Calculated properties

Formula & Space group & Case & Theory & Average outward breathing displacement of the defect's nearest neighbours [angstrom] & Displacement d_max of the most displaced host atom [angstrom] \\
\hline
SrAgIn2 & Cmcm & neutral In-on-Ag antisite, 32-atom cell & r²SCAN & 0.097 & 0.145 \\
MgCoCrS4 & Imma & neutral Co vacancy, 28-atom cell & PBEsol & 0.268 & 0.481 \\
AlAu4Sc2Mg & R-3m, no. 166 & neutral vacant Sc site, calculated in a cell of 32 atoms & r²SCAN & -0.057 & 0.455 \\
CrMoW & P3m1, no. 156 & neutral vacant Cr site (next to 3 Cr, 5 Mo and 6 W), calculated in a cell of 36 atoms & r²SCAN & -0.015 & 0.037 \\